DFT results

r2SCAN gives the (111) face of cubic Ti6Ga2O (space group Fm-3m, no. 225) (a half layer of O termination above Ti3Ga) a tensile surface stress averaged over directions of 1.1 N/m.